Computed values

With DFT-HSE06, we obtain for Zn₂Ni₄Sc₃ (C2/m, No. 12) (lattice parameters set to Sc₃Pd₄Zn₂ values) a density of states within about 0.2 eV of the Fermi level of 0.456 states/eV per atom.